Co1 Mo2 Rh1 [P4/mmm]; OFR2; formation energy: -0.06 eV/atom
Al2TeS4 [C2/m]; rev-vdW-DF2; formation energy: -0.85 eV/atom
A7 P [R-3m], +0.5% uniaxial strain along [1-100]; r2SCAN+D3(BJ); lattice constant a: 3.450 Å; lattice constant c: 9.039 Å; density: 3.324 g/cm³; mean distance to the nearest neighbour: 2.284 Å; shortest distance from P to its first shell of neighbours: 2.284 Å; longest distance from P to its first shell of neighbours: 2.298 Å [experiment: unstrained P (P4 molecular solid): density 1.82 g/cm³ (298 K)]
In2 Mo1 O8 Sb1 [Cmmm]; HSE06; computed band gap: 2.15 eV